aqueous Si-Ge scission with OH⁻ as the etching species (Si(GeH3)3-GeH3 cluster for SiGe), 3 added explicit waters, c(etchant) = 1 mol/L, along the associative path | PBE0-D3(BJ)/SMD//B3LYP-D4 (remark: this method missed its lab check; no saddle was found, so a constrained structure stands in for it) | G(TS2) − G(separated reactants) for the Si–Ge bond-breaking step at 25 °C: 68.4 kJ mol⁻¹
aqueous reaction of H3PO4 plus H3O⁺ with B(OH)2-OSi(OH)3 (a cluster representing borosilicate glass) that breaks the B-O bond, 1 M pre-complexed etchant, +3 explicit H2O, associative route | LC-ωPBE-D3(BJ)/SMD//B3LYP-D4 (remark: this method missed its lab check; in ωB97M-V/SMD it lies below a neighboring minimum, so is no barrier from that side) | relative Gibbs energy of TS2 (hydrogen transfer, 25 °C, separated reactants as zero): 46.4 kJ mol⁻¹ | G(TS3, B-O breaking) − ΣG(isolated reactants) at 25 °C: 51.4 kJ mol⁻¹
Si–N bond-breaking reaction of Si(NH2)3-NHSiH3 (a cluster representing silicon nitride) with HF and H3PO4 in water, 1 M pre-complexed etchant, +3 explicit H2O, associative route | r²SCAN-D4/SMD//B3LYP-D4 (remark: this method missed its lab check; in ωB97M-V/SMD it lies below a neighboring minimum, so is no barrier from that side) | relative Gibbs energy of TS2 (hydrogen transfer, 25 °C, separated reactants as zero): -92.0 kJ mol⁻¹ | free energy of the H-transfer transition state TS4 relative to the isolated reactants at 25 °C: -112.1 kJ mol⁻¹
water attack facilitated by H3PO4(aq) on the SiN_x model cluster Si(NH2)3-NHSi(NH2)3 with rupture of the Si–N bond, 3 added explicit waters, c(etchant) = 1 mol/L, along the associative path | ωB97M-V/SMD//B3LYP-D4 (remark: this method missed its lab check; in ωB97M-V/SMD it lies below a neighboring minimum, so is no barrier from that side) | relative Gibbs energy of TS2 (hydrogen transfer, 25 °C, separated reactants as zero): -31.8 kJ mol⁻¹